Calculated properties

formula, system, theory, remark, result
a-InGaO (In:Ga = 1:1), "O atom (bonded to 2 In and 1 Ga; 3.80 Å from the defect) at an O vacancy holding one H (charge +1; as H on metal; the missing O was bonded to 2 In and 2 Ga; nearest metals Ga at 2.1 Å, In at 2.2 Å, Ga at 2.4 Å, In at 2.9 Å and In at 3.4 Å)", DFT (r2SCAN), such values missed their lab check; a learned potential made the glass; the structure isn't a minimum in HSE06, electric quadrupole coupling constant C_Q of the O-17 nucleus 5.61 MHz; asymmetry parameter of the nuclear quadrupole interaction 0.23
a-InGaO (In:Ga = 1:5), "O atom (bonded to 1 In and 2 Ga; 2.80 Å from the defect) at an O vacancy holding one H (charge +1; as H on metal; the missing O was bonded to 1 In and 2 Ga; nearest metals Ga at 1.7 Å, In at 2.1 Å, Ga at 2.3 Å, Ga at 3.2 Å and Ga at 3.4 Å)", DFT (r2SCAN), such values missed their lab check; a learned potential made the glass, electric quadrupole coupling constant C_Q of the O-17 nucleus 5.26 MHz; asymmetry parameter of the nuclear quadrupole interaction 0.37
amorphous In-Ga-Zn oxide (In:Ga:Zn = 10:1:1), "O atom (bonded to 4 In at 2.11 to 2.35 Å), defect-free, quenched sample 7", r2SCAN with semicore states, "such values missed their lab check; a learned potential made the glass; the sign means little, as η is near 1", electric quadrupole coupling constant C_Q of the O-17 nucleus -2.40 MHz
a-InZnO (In:Zn = 2:1), "O atom (bonded to 1 In and 3 Zn at 1.99 to 2.14 Å), defect-free, melt-quenched sample 4", r2SCAN with semicore states, such values missed their lab check; a learned potential made the glass, electric quadrupole coupling constant C_Q of the O-17 nucleus 5.48 MHz
non-crystalline Ga2O3, "O atom (bonded to 3 Ga; 1.98 Å from the defect) at interstitial H (charge -1; as a hydroxyl; nearest metals Ga at 2.3 Å, Ga at 2.5 Å, Ga at 2.7 Å, Ga at 2.8 Å and Ga at 3.0 Å)", LAK on r2SCAN geometries, such values missed their lab check; a learned potential made the glass; metals trap two of the electrons; includes a lasting rearrangement of the glass, electric quadrupole coupling constant C_Q of the O-17 nucleus 3.60 MHz
a-InGaO (In:Ga = 1:2), "O atom (bonded to 1 In and 2 Ga; 3.12 Å from the defect) at an O vacancy (charge +2; the missing O was bonded to 1 In and 2 Ga; nearest metals Ga at 2.1 Å, Ga at 2.4 Å, Ga at 2.8 Å, In at 3.2 Å and Ga at 3.4 Å)", LAK on r2SCAN geometries, such values missed their lab check; a learned potential made the glass; includes a lasting rearrangement of the glass, electric quadrupole coupling constant C_Q of the O-17 nucleus 5.83 MHz
amorphous InGaZnO_x (In/Ga/Zn molar ratio 2/1/2), "O atom (neighbours Ga at 1.93 Å (which has 3 O), In at 2.06 Å (5 O), In at 2.08 Å (4 O); 2.99 Å from the defect) at an O vacancy (charge 0; the missing O was bonded to 1 In, 1 Ga and 1 Zn; nearest metals Ga at 1.7 Å, Zn at 1.8 Å, Zn at 2.6 Å, In at 2.9 Å and Ga at 3.7 Å)", HSE06 on r2SCAN geometries, such values missed their lab check; a learned potential made the glass, electric quadrupole coupling constant C_Q of the O-17 nucleus 5.69 MHz; asymmetry parameter of the nuclear quadrupole interaction 0.22
amorphous Ga-Zn oxide (Ga:Zn = 1:1), "O atom (bonded to 3 Ga at 1.85 to 2.04 Å), defect-free, quenched sample 7", LAK on r2SCAN geometries, such values missed their lab check; a learned potential made the glass, electric quadrupole coupling constant C_Q of the O-17 nucleus 3.12 MHz